| formula | system | method | remark | Si···O separation of the attacked centre and the leaving atom [Å] | r(Si_attacked–O_molecule) [Å] | distance between the O of the molecule and the transferred H [Å] | r(leaving O···transferred H) [Å] |
|---|---|---|---|---|---|---|---|
| amorphous TiSi2O6 | reaction Si-O + H2O → Si-OH + H-O of one molecule with one Si-O bond, at one 1.66 Å bond picked for a low transition state, with the attacked Si bonded to 4 O, and the leaving O to 1 Si and 1 Ti at an angle of 142° to the bond, with the molecule beside it, before it reacts | r2SCAN+rVV10 | a learned potential made the glass; other bonds change too | 1.73 | 1.84 | 0.99 | 2.26 |